crystal  space group  functional  remark  ΔE_mix vs. C2/m BaTa2S6 and C2/m BaTa2Se6 [meV atom⁻¹]
BaTa2Se3S3  Cm  PET-MAD-S 1.6 (machine-learned potential)  doubtful: the cell and its end members may not have kept one structure  -5.981